Computed values

magnesium metastannate [P4mm], in the MgTiO3 lattice; r²SCAN+rVV10 (remark: doubtful); direction-averaged hole mass mh (harmonic mean): 2.099 m₀